Computed values

## MgPSbSi (No. 9)
rMS-RPBEl results
energy of formation: -0.22 eV per atom